Calculated properties

PBEsol+D3(BJ) gives monoclinic ZnCdP4 in Pc a calculated E_g of 1.37 eV.
LDA predicts that rhombohedral In4GaAsSb4 in R3m has a calculated E_g of 0.00 eV.
HISS gives orthorhombic Ba2FeO3 in Immm (remark: doubtful: it relaxed to a cell whose proportions differ from the given one's by over 8%) a calculated E_g of 1.78 eV.
HSE12 gives rhombohedral Au3Sn2Pb in R32 a calculated E_g of 0.00 eV.